First-principles data

With HSE06, we obtain for Cl2I4In2Pa in #12 a theoretical electronic band gap of 2.92 eV. Experiment gives Cu1.75S (alloy, orthorhombic anilite, Pnma) an optical gap of 2.02 eV (direct-gap extrapolation, thermally evaporated film, Tauc plot). Calculations on Cu7S4 in #62 with HSE06 yield a theoretical electronic band gap of 0.00 eV. Calculations on I6Na3Pu in #5 with HSE06 yield a theoretical electronic band gap of 2.96 eV. With r2SCAN, we obtain for CaPd4Sb2 in #136 a theoretical electronic band gap of 0.00 eV. Calculations on AuIRb2 in #166 with HSE06 yield a theoretical electronic band gap of 3.50 eV. With HSE06, we obtain for Ga2S2Te in #9 a theoretical electronic band gap of 2.53 eV. With HSE06, we obtain for ClCs3F2 in #164 a theoretical electronic band gap of 6.39 eV. With r2SCAN+rVV10, we obtain for C24H30Cl4N4O2 in #2 a theoretical electronic band gap of 2.83 eV. Calculations on Br2CuO2Sr2 in #139 with r2SCAN+U+rVV10 yield a theoretical electronic band gap of 1.18 eV. With HSE06, we obtain for AcCu3F12Rb2 in #166 a theoretical electronic band gap of 0.00 eV. With HSE06, we obtain for KHg2InF8 in P-1 a theoretical electronic band gap of 3.89 eV. With r2SCAN, we obtain for Au2BiSr5 in #140 a theoretical electronic band gap of 0.00 eV. With HSE06, we obtain for LiPmS2 in R-3m (remark: 4f levels left out) a theoretical electronic band gap of 2.65 eV. With HSE06, we obtain for Ag6F12Pu in #148 a theoretical electronic band gap of 0.00 eV. Calculations on BrCl2CsLi2 in #63 with HSE06 yield a theoretical electronic band gap of 6.42 eV. With r2SCAN, we obtain for Ca2Pd6As in C2/m a theoretical electronic band gap of 0.00 eV.